Simulation summary

1. cubic ordered Cs0.5Rb0.5CdF3 (Fm-3m, cubic): PBE+SOC mean electron mass 0.42 m_e
2. ScInO3 (R-3): RPBE mean electron mass 0.47 m_e
3. monoclinic LiSiTaO5 (C2/c, monoclinic): PBEsol mean electron mass 1.09 m_e
4. HfS3 (P21/m): GLLB-SC mean electron mass 0.65 m_e
5. GeO (P4/nmm), sheet, 2 layers: r²SCAN+rVV10 mean electron mass 0.37 m_e
6. tetragonal ordered Hf0.5Zr0.5Si0.5Ge0.5O4 (I-4m2, tetragonal): PBEsol (remark: doubtful) mean electron mass 0.63 m_e
7. monoclinic SnBiSbTe4 (P21/m, monoclinic): r²SCAN+rVV10 mean electron mass 0.13 m_e
8. rhombohedral CaAlBSnO6 (R3, rhombohedral): PBE mean electron mass 0.52 m_e
9. triclinic ordered MgSi0.25Ge0.75N2 (P1, triclinic): PBE+D3 mean electron mass 0.28 m_e
10. hexagonal ordered In0.5Ga0.5S (P63mc, hexagonal): r²SCAN+D3(BJ) mean electron mass 0.20 m_e
11. orthorhombic ordered Cd0.25Mg0.75Se0.25Te0.5S0.25 (Pmm2, orthorhombic): PBEsol mean electron mass 0.18 m_e
12. rhombohedral InTe (R3m, rhombohedral), 2D sheet, 3 layers: r2SCAN mean electron mass 0.32 m_e
13. BaSrZrTiO6 (F-43m): PBE mean electron mass 0.63 m_e
14. hexagonal SiO2 (P6222, hexagonal): r2SCAN mean electron mass 0.52 m_e; vs lab value: SiO2 (amorphous): electron mass = 0.5 m_e (film, tunnelling effective mass, thermally grown thin oxide, Fowler-Nordheim tunnelling)
15. ZrNCl (R-3m): r²SCAN+rVV10 mean electron mass 0.81 m_e
16. HfZrGeSi3N8 (Pm): PBEsol mean electron mass 1.02 m_e
17. monoclinic Ge2BiSbS5 (Cm, monoclinic): r2SCAN mean electron mass 0.27 m_e
18. monoclinic ordered MoS0.25Se1.75 (Cm, monoclinic), 2D sheet, 1 layer: rev-vdW-DF2 mean electron mass 0.62 m_e
19. 4H-PbI2: PBEsol+D3(BJ) mean electron mass 0.32 m_e
20. trigonal PbCdSSe (P3m1, trigonal): PBE mean electron mass 0.28 m_e
21. alpha-PtO2 (P-3m1), sheet, 1 layer: r²SCAN+D3(BJ) mean electron mass 1.41 m_e
22. Ge3HfSi2N8 (C2): LDA mean electron mass 0.40 m_e
23. Al3InO6 (R3): LDA mean electron mass 0.35 m_e
24. Hf3ZrS8 (P-3m1), sheet, 1 layer: revPBE mean electron mass 0.42 m_e